r²SCAN gives orthorhombic B12MgSi2 in Pbam, orthorhombic a ρ of 2.47 g/cm³, a signed distance to the hull of all other phases (positive above) of 25 meV atom⁻¹ and an E_coh per atom of 5.80 eV per atom. r²SCAN gives hexagonal Be3Ti in P63/mmc, hexagonal a ρ of 3.01 g/cm³, a signed distance to the hull of all other phases (positive above) of 106 meV atom⁻¹, an E_coh per atom of 4.15 eV per atom and a DOS at the Fermi level of 0.47 per eV per atom. Experiment gives Be3Ti (R-3m) a density of 3.008 g/cm³ (X-ray density). PBEsol predicts that orthorhombic IrMgNi in Cmcm, orthorhombic has a ρ of 10.70 g/cm³, a signed distance to the hull of all other phases (positive above) of -20 meV atom⁻¹ and a DOS at the Fermi level of 0.83 per eV per atom. r²SCAN gives Cu3TiNb3O11 in R-3c a ρ of 5.60 g/cm³ and an E_coh per atom of 6.04 eV per atom.